Calculated properties

Cd2CsKSb2 [P-3m1, no. 164], (11-20)-oriented surface, 9.6 Å film; HISS (remark: doubtful: it includes the strain energy of another functional's geometry); specific surface energy: 0.40 J m-2
Ga2OTi6 [Fm-3m, no. 225], neutral native O interstitial (O_i), 36-atom cell, from the pure elements; AM05 (remark: doubtful: it includes the strain energy of another functional's geometry); E_f: -3.33 eV
Hf2Te3 [R-3, no. 148], neutral Hf vacancy defect (VHf) (7-fold site), 30-atom cell; r²SCAN; mean radial displacement of the defect's first coordination shell (positive outward): -0.053 Å; maximum host-atom displacement: 0.097 Å
AgCu2 [I4/mmm], (110) surface, 5.7 Å film; HSE06 (remark: doubtful: it includes the strain energy of another functional's geometry); specific surface energy: 1.08 J m-2
CSi4 [R-3m, no. 166]; AM05; average DOS within approximately ±0.2 eV of the Fermi level: 0.140 states/eV per atom
Sc4Pt3Ga [R-3m], neutral Sc vacancy (8-fold site), 32-atom cell; r²SCAN; mean radial displacement of the defect's first coordination shell (positive outward): -0.239 Å; maximum host-atom displacement: 0.771 Å
MoNb2S8V [P-6m2, no. 187]; rVV10; average DOS within approximately ±0.4 eV of the Fermi level: 0.487 states/eV per atom; spin polarization around the Fermi energy: -7.18 %; maximum site-projected spin moment: 0.879 μB
Na2O6TeZr [R-3, no. 148], (11-20)-oriented surface, 8.3 Å film; HSE06; E_vac − E_CBM: 3.84 eV
cotunnite hafnia, Lu replacing Hf (LuHf), 1 in 8; r²SCAN (remark: doubtful: the moment doesn't fit the electron count, so bands are partly filled on this k-mesh); total spin moment ms of the cell: 0.680 μB; maximum site-projected spin moment: 0.084 μB
BiO6Pb2Ru, (001) slab, about 8 Å thick (on the ordered crystal's own axes), with Sr for the outermost Pb; LDA; workfunction: 3.21 eV
CuS2 [R-3m], (10-10) surface, 8.4 Å film; SOGGA (remark: doubtful: the cells may differ in a second way, such as a distortion that only some of them made, so their differences needn't come from the stated change); workfunction: 5.26 eV
As2BGa [P3m1, no. 156], (11-20)-oriented surface, 3.7 Å film; HSE06+BSE; electron–hole binding energy of the lowest direct excitonic state: 0.864 eV
Au2PdSn6 [C2/m, no. 12], (100)-oriented surface, 5.0 Å film; HSE12s; average DOS within approximately ±0.2 eV of the Fermi level: 0.418 states/eV per atom
MoS2Te2Zr [P3m1, no. 156]; r²SCAN; average DOS within approximately ±0.4 eV of the Fermi level: 0.356 states/eV per atom
CGaTa2 MAX phase, Lu replacing Ta (LuTa), 1 in 16; HSE06; average DOS within approximately ±0.4 eV of the Fermi level: 0.278 states/eV per atom
Al4CdMnO8 [F-43m, no. 216]; SCAN; maximum site-projected spin moment: 4.471 μB; mixing enthalpy with respect to Fd-3m CdAl2O4 and Fd-3m MnAl2O4: 6.148 meV atom⁻¹